First-principles data

Crystal & Symmetry & System & Theory & Surface energy [J/m²] \\
\hline
BaMg2Au & R3m & (11-20) surface, 7.2 Å film & PET-OMAD-S (machine-learned potential) & 0.52 \\